r2SCAN+D3(BJ) run on MgAl2O4 (Cmcm), V substituting for Al, 1 in 12 finished: theoretical energy gap between occupied and unoccupied states = 0.940 eV
HSE06 hybrid DFT run on In2Al4As5Sb (#156), Ge_Al center (site 2 of 4), 1 in 16 finished: theoretical energy gap between occupied and unoccupied states = 0.000 eV
HSE06 hybrid DFT run on Cd2Sn2As3Sb (C2) finished: theoretical energy gap between occupied and unoccupied states = 0.144 eV
HSE06 hybrid DFT run on K2NaCrF6 (#225), neutral F_i center, 30-atom cell finished: theoretical energy gap between occupied and unoccupied states = 3.211 eV, total spin magnetic moment of the cell = 8 μ_B, largest on-site spin moment = 2.567 μ_B
vdW-DF3-opt1 run on BeCu2SiTe4 (#121), Cd_Cu center, 25% Cd finished: theoretical energy gap between occupied and unoccupied states = 0.000 eV
DFT-LDA run on chalcopyrite copper aluminium diselenide, In_Cu center, 25% In finished: theoretical energy gap between occupied and unoccupied states = 0.000 eV
r2SCANh run on AgGaSSe (#24), Sb_Se center, 10% Sb finished: theoretical energy gap between occupied and unoccupied states = 0.848 eV, total spin magnetic moment of the cell = 1 μ_B, largest on-site spin moment = 0.265 μ_B
GGA-PBEsol run on Ga4As3Sb (#25) finished: theoretical energy gap between occupied and unoccupied states = 0.000 eV